DFT results

Calculations on Re₃B in contact with AlGaN₂ (0001) with r²SCAN with HSE06 band edges (remark: this method failed its lab check) yield an n-SBH of 2.11 eV and a p-SBH of 2.07 eV.
Calculations on ZrSi in contact with AlSb (110) with r²SCAN with HSE06 band edges (remark: this method failed a lab check: a barrier's change between two contacts on one III–V crystal; this method failed a lab check: a barrier's change between two nitrides or other such compounds on Si or Ge) yield an n-SBH of 0.83 eV and a p-SBH of 0.74 eV.
With r²SCAN+rVV10 with HSE06 band edges, we obtain for SrMg₂Bi₂ (0001) contacted by TiRu (111) (remark: this method failed a lab check: a barrier's change between two metals on one substrate) an n-SBH of 0.46 eV.
With r²SCAN+rVV10 with HSE06 band edges, we obtain for wolframite-type InTaO₄ (1̄11) with an In (101) overlayer an n-SBH of 1.70 eV.
Calculations on P63/mmc NiAs(10-10) on P42/nmc ZrO2(100) with r²SCAN+rVV10 with HSE06 band edges (remark: this method failed a lab check: a barrier's change between two metals on one substrate) yield an n-SBH of 1.50 eV and a p-SBH of 4.20 eV.
Calculations on the amorphous Si₀.₇Nd₀.₃O₁.₈₅/GaN heterojunction with r²SCAN with hybrid band edges (remark: a learned potential made the glass; this method failed a lab check: barrier for electrons; 4f levels left out) yield a conduction-band offset ΔEc (barrier for electrons) of 3.323 eV.
Calculations on rock salt-type BaO (110) with a Rh (111) overlayer with r²SCAN+rVV10 with HSE06 band edges yield an n-SBH of 1.21 eV.
With r²SCAN with hybrid band edges, we obtain for the amorphous Hf₀.₉Zr₀.₁O₁.₇₁N₀.₁₉/Si heterojunction (remark: a learned potential made the glass; this method failed its lab check) a conduction-band offset ΔEc (barrier for electrons) of 1.39 eV and a valence-band offset ΔEv (barrier for holes) of 2.634 eV.
With r²SCAN+rVV10 with HSE06 band edges, we obtain for R-3m Pt3Te4(0001) on I4/mcm Ba3SiO5(112) (remark: this method failed a lab check: a barrier's change between two metals on one substrate) an n-SBH of 4.37 eV and a p-SBH of 0.57 eV.
Calculations on BaMg₂P₂ (0001) contacted by Hf₂Te (001) with r²SCAN+rVV10 with HSE06 band edges (remark: this method failed a lab check: a barrier's change between two metals on one substrate) yield an n-SBH of 0.40 eV and a p-SBH of 1.35 eV.
Calculations on GeS (100) contacted by ZrNi₃ (101̄0) with r²SCAN+rVV10 with HSE06 band edges (remark: this method failed a lab check: a barrier's change between two metals on one substrate) yield an n-SBH of 0.75 eV and a p-SBH of 0.94 eV.
With r²SCAN+rVV10 with HSE06 band edges, we obtain for Y₃Al₅O₁₂ (100) contacted by CuAu₃ (100) (remark: this method failed a lab check: a barrier's change between two metals on one substrate) an n-SBH of 2.55 eV and a p-SBH of 3.69 eV.
Calculations on Hf5Si3 on Si(001), with segregated Sn with r²SCAN with HSE06 band edges (remark: this method failed its lab check) yield an n-SBH of 0.30 eV and a p-SBH of 0.82 eV.
Calculations on BaSi in contact with Si (001), with interfacial Al with r²SCAN with HSE06 band edges (remark: this method failed its lab check) yield an n-SBH of 0.67 eV and a p-SBH of 0.45 eV.
Calculations on Pm-3m PrMg(100) on P43212 Cu2S(101) with r²SCAN+rVV10 with HSE06 band edges (remark: this method failed a lab check: a barrier's change between two metals on one substrate; 4f levels left out) yield an n-SBH of 0.46 eV and a p-SBH of 0.86 eV.
With r²SCAN with HSE06 band edges, we obtain for Tb on BeTe(110) (remark: this method failed a lab check: a barrier's change between two contacts on one III–V crystal; this method failed a lab check: a barrier's change between two nitrides or other such compounds on Si or Ge; 4f levels left out) an n-SBH of 0.87 eV and a p-SBH of 1.54 eV.